DFT results

InTi (space group Pmma, No. 51)
functional: PBEsol+DMFT
computed Eg: 0.00 eV

Cu2GeHgSe2Te2 (space group Fmm2, No. 42), (110)-oriented surface, 14.9 Å thick layer
functional: r²SCAN
computed Eg: 0.00 eV

Al3As2Ga2PSb2 (space group C2, No. 5)
functional: HSE03
computed Eg: 1.41 eV

cubic perovskite O3SiSr
functional: PBEsol
computed Eg: 2.87 eV

Nb2S6V (space group Cm, No. 8)
functional: r2SCAN+D3(BJ)
computed Eg: 0.00 eV

GdO3V (space group Pnma, No. 62), (001)-oriented surface, 5.3 Å thick layer
functional: PBEsol
remark: not the ground state
computed Eg: 0.00 eV

CuSe2Ti6 (space group P-62m, No. 189)
functional: HSEsol+SOC
computed Eg: 0.00 eV

CuIn2Ni2, (11-20)-oriented slab, ≈8-Å-thick layer with the outermost In substituted by Ag, indices in the ordered crystal's lattice basis
functional: HSE06
computed Eg: 0.00 eV

AuCuIn2Te4 (space group Fmm2, No. 42)
functional: r2SCAN0
computed Eg: 1.25 eV

Y2InSn2 (space group P4/mbm), (100) surface, 11.6 Å film
functional: HSE06
computed Eg: 0.00 eV

TiV3 (space group Cmcm)
functional: MVS
computed Eg: 0.00 eV

Au2Sn2Sr (space group P2_1/m, No. 11)
functional: HSEsol
computed Eg: 0.00 eV

CdGeS4Tl2 (space group I-42m, No. 121)
functional: r²SCAN
computed Eg: 1.30 eV

Nb8Ni (space group I4/mmm, No. 139), (100)-oriented surface, 14.3 Å thick layer
functional: HISS
computed Eg: 0.00 eV

Ge2Pd7Sn (space group I4/mmm, No. 139)
functional: HISS
computed Eg: 0.00 eV

Co2Ir (space group C2/m, No. 12), (001)-oriented surface, 17.5 Å thick layer
functional: PBEsol
computed Eg: 0.00 eV

Y2Ni2Al3Ga (space group Cm)
functional: LDA
computed Eg: 0.00 eV

VRh3 (space group P63/mmc)
functional: HSE06
computed Eg: 0.00 eV

AgInMg2S4 (space group Cm, No. 8), (010)-oriented surface, 10.1 Å thick layer
functional: HSEsol
computed Eg: 2.24 eV

PtS2Se2Te (space group P1, No. 1)
functional: HSE06+D3(BJ)
remark: doubtful
computed Eg: 0.39 eV

Cu2GaInSe2Te2 (space group C2, No. 5), (100)-oriented surface, 11.8 Å thick layer
functional: HSE06
computed Eg: 1.71 eV

AuHf2Pd2 (space group Cmcm, No. 63)
functional: HSE06
computed Eg: 0.00 eV

Au3TiZn2 (space group P4/mmm, No. 123), (110)-oriented surface, 6.5 Å thick layer
functional: HSE06
computed Eg: 0.00 eV

CaRuSn (space group P4/nmm, No. 129)
functional: r2SCAN+rVV10
computed Eg: 0.00 eV

Au7Cu2 (space group P-62m), (10-10) surface, 20.0 Å film
functional: HSE06
computed Eg: 0.00 eV

LaSb6Y5 (space group C2/m, No. 12)
functional: optPBE-vdW
computed Eg: 0.00 eV

In2Ir2Sr (space group Fmmm, No. 69)
functional: r²SCAN
computed Eg: 0.00 eV

Hf2S3 (space group R-3, No. 148), (11-20)-oriented surface, 9.1 Å thick layer
functional: HSE06
computed Eg: 0.00 eV

Au3MnNi6Pd2 (space group Pmm2, No. 25)
functional: r²SCAN
computed Eg: 0.00 eV

Ag2GeS2Se (space group Cmc2_1, No. 36)
functional: HSE12s
computed Eg: 1.65 eV

InAlBP3 (space group P3m1), (11-20) surface, 5.6 Å film
functional: HSE06
computed Eg: 1.17 eV

GeS3Sc6Se2 (space group C2/m, No. 12), (010)-oriented surface, 5.6 Å thick layer
functional: HSEsol
computed Eg: 0.00 eV